Simulation summary

tetragonal SnAg2MgS4 in No. 82; PET-OMat-S (machine-learned potential); V/N 24.4 Å³/atom
triclinic SnPt4Si3S4 in No. 1; OFR2; V/N 17.0 Å³/atom
triclinic NO2 in No. 2, external pressure of 8 GPa; sX-LDA; calculated VBM–CBM gap 3.61 eV
SiGe5P8 in Cc; HSE06 hybrid DFT; calculated VBM–CBM gap 0.87 eV